Computed values

zincblende GaAs [#216], vacancy–Si defect pair (Va_Ga–Si_As), charge -1, spin 1/2, about Cs symmetry, nucleus: As with 4 Ga at 2.45 to 2.47 Å, 4.0 Å from the atom with the most spin; HSE06 (remark: this charge is never the stable one; the isotropic part lacks core polarization; in a test radical the isotropic part was over 25% off the all-electron value); arsenic-75 hyperfine tensor eigenvalue with the smallest absolute value: 19.2 MHz; ⁷⁵As principal hyperfine coupling constant of intermediate magnitude: 20.3 MHz; arsenic-75 hyperfine tensor eigenvalue with the largest absolute value: 64.6 MHz